First-principles data

[vdW-DF-cx] trigonal Pd2ZrTe4 in P3m1, trigonal: formation energy = -0.5 eV per atom
[DFT (r2SCAN)] orthorhombic Sn2SiSe4 in Pnma, orthorhombic: formation energy = -0.4 eV per atom
[hybrid DFT (HSE06)] tetragonal LiGaGe2N4 in I-4, tetragonal: formation energy = -0.4 eV per atom
[DFT (r2SCAN)] hexagonal NaHfS2 in P63/mmc, hexagonal: formation energy = -1.7 eV per atom
[r²SCAN+rVV10] orthorhombic Pb2HfO6 in Pbcn, orthorhombic: formation energy = -2.0 eV per atom
[DFT (LDA)] tetragonal ordered Ta2Se0.5S0.5 in P4/nmm, tetragonal: formation energy = -0.6 eV per atom
[DFT (r2SCAN)] rhombohedral Ni7Si16H in R3m, rhombohedral, NSP calculation: formation energy = -0.2 eV per atom
[hybrid DFT (HSE06)] monoclinic Ga4O5 in C2/c, monoclinic: formation energy = -1.8 eV per atom
[DFT (r2SCAN)] tetragonal VFeRuAl in P4/nmm, tetragonal: formation energy = -0.5 eV per atom
[DFT (r2SCAN)] orthorhombic Cs2TeO4 in Pnma, orthorhombic: formation energy = -1.5 eV per atom
[r²SCAN+rVV10] trigonal InAs5O9 in P-3, trigonal: formation energy = -1.3 eV per atom
[r²SCAN+rVV10] monoclinic FrCu7 in C2/m, monoclinic: formation energy = 0.1 eV per atom
[DFT (r2SCAN)] orthorhombic Mn8Co6Si4Bi5 in Cmmm, orthorhombic: formation energy = 0.0 eV per atom
[DFT (r2SCAN)] orthorhombic Bi2MgO6 in Pnma, orthorhombic: formation energy = -1.3 eV per atom
[DFT (r2SCAN)] rhombohedral CuTiS2 in R3m, rhombohedral: formation energy = -1.1 eV per atom
[DFT (r2SCAN)] trigonal Ti6Sn2O in P-3m1, trigonal: formation energy = -0.9 eV per atom